Task: estimate the PBEsol result for CoAuSi₂(100) surface (Pmn2₁, No. 31) (3.5 Å film).
Answer: mean distance to the nearest neighbour 2.217 Å, distance between the film's outermost nuclei 2.287 Å and shortest distance between two atoms 2.124 Å

Q: What does PBE give for Na2BiSbO4 (C2)?
A: The longitudinal speed of sound in a polycrystal is 3.363 km/s, the transverse speed of sound in a polycrystal is 1.919 km/s and the elastic Debye temperature is 251.6 K.

Task: estimate the BLYP result for a neutral In antisite on the Al site (In_Al) in InGa₂Al₃P₆ (P31m, No. 157) (36-atom cell, from the pure elements) (remark: doubtful: it includes the strain energy of another functional's geometry).
Answer: formation energy 1.59 eV

Q: What does PBEsol give for TiTaSi₄(110) surface (C2/m, No. 12) (10.2 Å film)?
A: The surface energy is 1.92 J/m².

Q: What does r2SCAN give for a neutral Pd-on-Pt antisite (site 2 of 2) in PdPt3S4 (Fmmm) (24-atom cell, from the pure elements)?
A: The formation energy is 0.13 eV.

Q: What does r2SCAN give for AlBN₂ (Cm, No. 8)?
A: The volume is 8.7 Å³ per atom.

Task: estimate the r2SCAN result for a sheet of Pd3P2S8 (P-3m1) (3 layers).
Answer: computed smallest direct gap 1.898 eV

Task: estimate the r2SCAN result for Hf₃Ti₃N₄O₆ (Amm2, No. 38).
Answer: formation energy -2.75 eV per atom